First-principles data

We ran PBEsol on HSE06 geometries on substitutional Y on the Hf site paired with substitutional N on the O site in m-hafnia (charge +3, spin 1/2, on the O site with 3 Hf at a mean 2.08 Å, about C1 symmetry) and found that its total hafnium spin population is 0.03 electrons, its total nitrogen spin population is 0.59 electrons, its total oxygen spin population is 0.38 electrons and its total yttrium spin population is 0.00 electrons.